According to r2SCAN+D3(BJ)-ATM, orthorhombic Ga₇BAs₄Sb₄ (No. 38) has a ΔHf of -0.21 eV per atom. According to PET-OMat-S (machine-learned potential), a neutral Pd vacancy defect (VPd) in tetragonal PdIn₂ (No. 140) (Pd-rich case, periodic cell with 24 atoms) has an energy of formation of 1.34 eV. According to HSE06 hybrid DFT, tetragonal Fe₂NiAs (No. 139) has a calculated energy gap of 0.00 eV. According to PET-MAD-S 1.6 (machine-learned potential), substitutional Sr on the La site (SrLa) in hexagonal LaIr (No. 194) (1 out of 16) has a substitutional energy of 1.60 eV. At the r2SCAN meta-GGA level, monoclinic Mg₂B (No. 12) shows a DOS near EF (about ±0.4 eV) of 0.285 states/eV per atom. According to PBEsol+D3, a neutral O interstitial in BaSrGeO4 (P21/m) (28-atom cell, from the pure elements) (remark: doubtful: it includes the strain energy of another functional's geometry) has an energy of formation of 0.38 eV. At the r2SCAN meta-GGA level, tetragonal Ti₅Fe₄Ga (No. 123) shows a cell parameter a of 2.941 Å, a length of lattice vector c of 15.31 Å, a calculated density of 6.675 g/cm3, a ⟨dNN⟩ of 2.564 Å and a shortest interatomic distance of 2.543 Å. According to SevenNet-l3i5 (machine-learned potential), neutral H at an interstitial site (Hᵢ) in rutile-type RuO₂ (O-rich case, periodic cell with 24 atoms) has an energy of formation of -0.27 eV. At the rVV10 level, monoclinic I (No. 13) shows a cell parameter a of 4.442 Å, a cell length b of 4.713 Å and a length of lattice vector c of 8.920 Å. At the HSE06 hybrid DFT level, hexagonal Ti₄Al₃ (No. 176) shows a DOS near EF (about ±0.4 eV) of 0.411 states/eV per atom. At the r2SCAN meta-GGA level, the (001) surface of MgPd2As (Cmcm) (10.8 Å film) shows a ⟨dNN⟩ of 2.544 Å, a film thickness (nucleus to nucleus) of 9.751 Å and a shortest interatomic distance of 2.445 Å. According to r2SCAN meta-GGA, Heusler TiRu₂Si(110) (18.9 Å thick film) has a ⟨dNN⟩ of 2.551 Å, a film thickness (nucleus to nucleus) of 16.96 Å and a shortest interatomic distance of 2.467 Å.